Simulation summary

Crystal; Space group; Case; Method; Remark; Result
PbPo; Fm-3m; neutral Po-on-Pb antisite, 32-atom cell; DFT-r2SCAN; doubtful; "net μ_spin per cell 0.250 μ_B; highest spin moment of any atom 0.105 μ_B"
NaAuS; P6_3/mmc; neutral S-site vacancy (V_{S}), 24-atom simulation cell; DFT-PBEsol; doubtful; net μ_spin per cell 0.005 μ_B